reaction AlH2(Cp)* → AlH2* + (Cp)* on Al/Sc-terminated Al3Sc(111) | harmonic transition-state theory on rev-vdW-DF2 (remark: this method missed its lab check on barriers) | log₁₀ of the forward rate constant k_f (s⁻¹) at 200 °C 11.5 | log₁₀ of the forward rate constant k_f (s⁻¹) at 300 °C 11.8 | log₁₀ of the forward rate constant k_f (s⁻¹) at 400 °C 11.9 | log10 of the reverse rate constant in s⁻¹ at 300 °C, per site at unit coverages 3.3 | base-10 logarithm of the reactive sticking coefficient at 300 °C 0.0
Si₂H₆* → 2 SiH₃* on Cl-precovered Mo(110) (5.3 Cl/nm²), surface cell area 1.12 nm² | harmonic transition-state theory on r2SCAN+rVV10//rev-vdW-DF2 (remark: the same calculation in rev-vdW-DF2 missed its lab check on clean surfaces' barriers; an adsorbate has partly split; it may split as it lands; the layer rearranges into a higher form than its reference, and a lower one may exist) | log₁₀ of the forward rate constant k_f (s⁻¹) at 200 °C 7.4 | log₁₀ of the forward rate constant k_f (s⁻¹) at 300 °C 8.4 | log₁₀ of the forward rate constant k_f (s⁻¹) at 400 °C 9.1
the reaction cyclo[C(C(CH3)2)CHCHC(CH3)CHCH]* + O* → cyclo[C(C(CH2)(CH3))CHCHC(CH3)CHCH]* + OH* on Ru(10-11) | harmonic transition-state theory on RPBE//rev-vdW-DF2 | log10 of the forward rate constant in site⁻¹ s⁻¹ at 200 °C and unit coverages -0.8 | log10 of the forward rate constant in site⁻¹ s⁻¹ at 300 °C and unit coverages 1.5 | log10 of the forward rate constant in site⁻¹ s⁻¹ at 400 °C and unit coverages 3.2 | log10 of the reverse rate constant in s⁻¹ at 300 °C, per site at unit coverages 2.4
SiBr₂I(a) → SiBrI(a) + Br(a) on the Si-terminated (101̄2) face of NbSi₂ | harmonic transition-state theory on rev-vdW-DF2 (remark: this method missed its lab check on barriers) | log₁₀ of the forward rate constant k_f (s⁻¹) at 200 °C 9.8 | log₁₀ of the forward rate constant k_f (s⁻¹) at 300 °C 10.3 | log₁₀ of the forward rate constant k_f (s⁻¹) at 400 °C 10.6 | log10 of the reverse rate constant in s⁻¹ at 300 °C, per site at unit coverages 6.6
Al(CH₃)₂Cl* decomposition to Al(CH₃)Cl* + CH₃* on an Al-terminated γ-TiAl(110) slab | harmonic transition-state theory on rev-vdW-DF2 (remark: this method missed its lab check on barriers) | log₁₀ of the forward rate constant k_f (s⁻¹) at 200 °C 11.8 | log₁₀ of the forward rate constant k_f (s⁻¹) at 300 °C 12.0 | log₁₀ of the forward rate constant k_f (s⁻¹) at 400 °C 12.1 | log10 of the reverse rate constant in s⁻¹ at 300 °C, per site at unit coverages 10.7 | base-10 logarithm of the reactive sticking coefficient at 300 °C 0.0
CCCC* → CCC* + C* on Si-terminated PtSi(011) (b < a < c setting) | harmonic transition-state theory on rev-vdW-DF2 (remark: this method missed its lab check on barriers; the surface itself rearranges) | log₁₀ of the forward rate constant k_f (s⁻¹) at 200 °C -17.8 | log₁₀ of the forward rate constant k_f (s⁻¹) at 300 °C -12.5 | log₁₀ of the forward rate constant k_f (s⁻¹) at 400 °C -8.8 | log10 of the reverse rate constant in s⁻¹ at 300 °C, per site at unit coverages 6.4
dissociation of adsorbed AlH₂F into adsorbed AlH₂ and F on the Al/Co-terminated CoAl(110) surface | harmonic transition-state theory on r2SCAN+rVV10//rev-vdW-DF2 (remark: the same calculation in rev-vdW-DF2 missed its lab check on barriers; the slab's lower magnetic state isn't used) | log₁₀ of the forward rate constant k_f (s⁻¹) at 200 °C -3.5 | log₁₀ of the forward rate constant k_f (s⁻¹) at 300 °C -0.7 | log₁₀ of the forward rate constant k_f (s⁻¹) at 400 °C 1.2 | log10 of the reverse rate constant in s⁻¹ at 300 °C, per site at unit coverages 12.2 | base-10 logarithm of the reactive sticking coefficient at 300 °C 0.0
surface reaction Rh(CH₂CHCH)(CO)₂_ads → Rh(CO)₂_ads + CH₂CHCH_ads on Rh(111) with an O precoverage of 9.9 × 10¹⁴ atoms/cm², surface cell area 1.01 nm² | harmonic transition-state theory on rev-vdW-DF2 (remark: this method missed its lab check on clean surfaces' barriers; the layer rearranges into a higher form than its reference, and a lower one may exist; the search may have missed a lower arrangement of the layer) | log₁₀ of the forward rate constant k_f (s⁻¹) at 200 °C -0.9 | log₁₀ of the forward rate constant k_f (s⁻¹) at 300 °C 1.7 | log₁₀ of the forward rate constant k_f (s⁻¹) at 400 °C 3.6 | log10 of the reverse rate constant in s⁻¹ at 300 °C, per site at unit coverages 0.8
reaction Mo((CH3)3CNH)N* + H* → MoN* + (CH3)3CNH2* on Mo/N-terminated β-Mo2N(001) | harmonic transition-state theory on optB88-vdW//rev-vdW-DF2 (remark: the same calculation in rev-vdW-DF2 missed its lab check on barriers; the saddle is only one stage's, and another may be higher; DFT didn't follow the whole path) | log10 of the forward rate constant in site⁻¹ s⁻¹ at 200 °C and unit coverages -7.7 | log10 of the forward rate constant in site⁻¹ s⁻¹ at 300 °C and unit coverages -4.1 | log10 of the forward rate constant in site⁻¹ s⁻¹ at 400 °C and unit coverages -1.5 | log10 of the reverse rate constant in s⁻¹ at 300 °C, per site at unit coverages 4.3
the reaction SiH2Cl2* → SiHCl2* + H* on Si/Ti-terminated C54-TiSi2(131) (axes a < b < c) | harmonic transition-state theory on RPBE//rev-vdW-DF2 (remark: it probably has a faster way to split) | log₁₀ of the forward rate constant k_f (s⁻¹) at 200 °C 12.5 | log₁₀ of the forward rate constant k_f (s⁻¹) at 300 °C 12.5 | log₁₀ of the forward rate constant k_f (s⁻¹) at 400 °C 12.5 | log10 of the reverse rate constant in s⁻¹ at 300 °C, per site at unit coverages 9.2 | base-10 logarithm of the reactive sticking coefficient at 300 °C 0.0
reaction Mo(Cp)* → Mo* + (Cp)* on Si-terminated Mo3Si(110) | harmonic transition-state theory on RPBE//rev-vdW-DF2 | log₁₀ of the forward rate constant k_f (s⁻¹) at 200 °C -15.7 | log₁₀ of the forward rate constant k_f (s⁻¹) at 300 °C -10.6 | log₁₀ of the forward rate constant k_f (s⁻¹) at 400 °C -7.1 | log10 of the reverse rate constant in s⁻¹ at 300 °C, per site at unit coverages 8.6
the reaction NH3* + Cl* → NH2* + HCl* on W(110) | harmonic transition-state theory on RPBE//rev-vdW-DF2 (remark: only an estimate, as no saddle converged) | log10 of the forward rate constant in site⁻¹ s⁻¹ at 200 °C and unit coverages -5.2 | log10 of the forward rate constant in site⁻¹ s⁻¹ at 300 °C and unit coverages -2.1 | log10 of the forward rate constant in site⁻¹ s⁻¹ at 400 °C and unit coverages 0.0 | log10 of the reverse rate constant in s⁻¹ at 300 °C, per site at unit coverages 9.1
CH₃CHCHC(CH₃)O(a) → CH₃CCHC(CH₃)O(a) + H(a) on the Al-terminated (100) face of RuAl | harmonic transition-state theory on r2SCAN+rVV10//rev-vdW-DF2 (remark: the same calculation in rev-vdW-DF2 missed its lab check on barriers) | log₁₀ of the forward rate constant k_f (s⁻¹) at 200 °C -0.5 | log₁₀ of the forward rate constant k_f (s⁻¹) at 300 °C 2.0 | log₁₀ of the forward rate constant k_f (s⁻¹) at 400 °C 3.7 | log10 of the reverse rate constant in s⁻¹ at 300 °C, per site at unit coverages 11.1 | base-10 logarithm of the reactive sticking coefficient at 300 °C 0.0
H-transfer step from adsorbed CH₃O to the Ir(211) surface, CH₃O* → HCHO* + H* | harmonic transition-state theory on rev-vdW-DF2 (remark: this method missed its lab check on barriers) | log₁₀ of the forward rate constant k_f (s⁻¹) at 200 °C 9.5 | log₁₀ of the forward rate constant k_f (s⁻¹) at 300 °C 10.0 | log₁₀ of the forward rate constant k_f (s⁻¹) at 400 °C 10.4 | log10 of the reverse rate constant in s⁻¹ at 300 °C, per site at unit coverages 4.8
surface reaction CH₃CH* → CH₃* + CH* on the N termination of ε-phase TaN(101̄1) | harmonic transition-state theory on r2SCAN+rVV10//rev-vdW-DF2 (remark: the same calculation in rev-vdW-DF2 missed its lab check on barriers) | log₁₀ of the forward rate constant k_f (s⁻¹) at 200 °C 6.8 | log₁₀ of the forward rate constant k_f (s⁻¹) at 300 °C 7.9 | log₁₀ of the forward rate constant k_f (s⁻¹) at 400 °C 8.7 | log10 of the reverse rate constant in s⁻¹ at 300 °C, per site at unit coverages -0.2
SiCl₂F(a) → SiCl₂(a) + F(a) on the Si-terminated (111) face of NiSi₂ | harmonic transition-state theory on r2SCAN+rVV10//rev-vdW-DF2 (remark: the same calculation in rev-vdW-DF2 missed its lab check on barriers) | log₁₀ of the forward rate constant k_f (s⁻¹) at 200 °C 0.2 | log₁₀ of the forward rate constant k_f (s⁻¹) at 300 °C 2.4 | log₁₀ of the forward rate constant k_f (s⁻¹) at 400 °C 3.9 | log10 of the reverse rate constant in s⁻¹ at 300 °C, per site at unit coverages 4.5
reaction cyclo[CH2CHCHCHCHCH]* → C6H6* + H* on Si-terminated tetragonal MoSi2(112) | harmonic transition-state theory on optB88-vdW//rev-vdW-DF2 (remark: the same calculation in rev-vdW-DF2 missed its lab check on barriers) | log₁₀ of the forward rate constant k_f (s⁻¹) at 200 °C 7.9 | log₁₀ of the forward rate constant k_f (s⁻¹) at 300 °C 9.1 | log₁₀ of the forward rate constant k_f (s⁻¹) at 400 °C 10.0 | log10 of the reverse rate constant in s⁻¹ at 300 °C, per site at unit coverages 5.5
CH₃CH* -> CH₃C* + H* on RhSi(011) with the MnP structure, Si-terminated, in the b < a < c setting | harmonic transition-state theory on r2SCAN+rVV10//rev-vdW-DF2 (remark: the same calculation in rev-vdW-DF2 missed its lab check on barriers) | log₁₀ of the forward rate constant k_f (s⁻¹) at 200 °C 0.7 | log₁₀ of the forward rate constant k_f (s⁻¹) at 300 °C 2.9 | log₁₀ of the forward rate constant k_f (s⁻¹) at 400 °C 4.5 | log10 of the reverse rate constant in s⁻¹ at 300 °C, per site at unit coverages 9.6
CH₂NH(a) → CHNH(a) + H(a) on the Al-terminated (110) face of Al₃Ti | harmonic transition-state theory on optB88-vdW//rev-vdW-DF2 (remark: the same calculation in rev-vdW-DF2 missed its lab check on barriers) | log₁₀ of the forward rate constant k_f (s⁻¹) at 200 °C 7.2 | log₁₀ of the forward rate constant k_f (s⁻¹) at 300 °C 8.3 | log₁₀ of the forward rate constant k_f (s⁻¹) at 400 °C 9.0 | log10 of the reverse rate constant in s⁻¹ at 300 °C, per site at unit coverages 9.9 | base-10 logarithm of the reactive sticking coefficient at 300 °C 0.0
the reaction CH3CH2CH2CH3* → CH3CH2CH2CH2* + H* on Al/Ir-terminated IrAl(110) | harmonic transition-state theory on RPBE//rev-vdW-DF2 (remark: the reactant is unbound in this method, so this means little) | log₁₀ of the forward rate constant k_f (s⁻¹) at 200 °C 3.9 | log₁₀ of the forward rate constant k_f (s⁻¹) at 300 °C 5.3 | log₁₀ of the forward rate constant k_f (s⁻¹) at 400 °C 6.3
reaction CH₂N(a) → CH₂(a) + N(a) on δ-Ni₂Si(100), Ni termination, b < a < c axis convention | harmonic transition-state theory on r2SCAN+rVV10//rev-vdW-DF2 (remark: the same calculation in rev-vdW-DF2 missed its lab check on barriers) | log₁₀ of the forward rate constant k_f (s⁻¹) at 200 °C -2.0 | log₁₀ of the forward rate constant k_f (s⁻¹) at 300 °C 0.5 | log₁₀ of the forward rate constant k_f (s⁻¹) at 400 °C 2.2 | log10 of the reverse rate constant in s⁻¹ at 300 °C, per site at unit coverages 3.7
splitting of surface-bound NH into adsorbed hydrogen and nitrogen atoms on Co/Si-terminated CoSi(100) | harmonic transition-state theory on r2SCAN+rVV10//rev-vdW-DF2 (remark: the same calculation in rev-vdW-DF2 missed its lab check on barriers; the slab's lower magnetic state isn't used) | log₁₀ of the forward rate constant k_f (s⁻¹) at 200 °C -0.6 | log₁₀ of the forward rate constant k_f (s⁻¹) at 300 °C 1.8 | log₁₀ of the forward rate constant k_f (s⁻¹) at 400 °C 3.6
the reaction Al(Me-amd)(CH3)* → Al(CH3)* + Me-amd* on Al-terminated θ-CuAl2(001), Me-amd: N,N'-dimethylacetamidinate | harmonic transition-state theory on rev-vdW-DF2 (remark: this method missed its lab check on barriers) | log₁₀ of the forward rate constant k_f (s⁻¹) at 200 °C 7.9 | log₁₀ of the forward rate constant k_f (s⁻¹) at 300 °C 9.0 | log₁₀ of the forward rate constant k_f (s⁻¹) at 400 °C 9.8 | log10 of the reverse rate constant in s⁻¹ at 300 °C, per site at unit coverages 9.4
SiHCl₂(a) → SiCl₂(a) + H(a) on the Si-terminated (101̄2) face of TaSi₂ | harmonic transition-state theory on r2SCAN+rVV10//rev-vdW-DF2 (remark: the same calculation in rev-vdW-DF2 missed its lab check on barriers) | log₁₀ of the forward rate constant k_f (s⁻¹) at 200 °C 10.8 | log₁₀ of the forward rate constant k_f (s⁻¹) at 300 °C 11.3 | log₁₀ of the forward rate constant k_f (s⁻¹) at 400 °C 11.6 | log10 of the reverse rate constant in s⁻¹ at 300 °C, per site at unit coverages 9.7